Simulation summary

At the DFT-PBE level, NiFe2F8 (space group Immm) shows a max. atomic moment of 3.80 Bohr magnetons and a saturation magnetization of 0.00 T.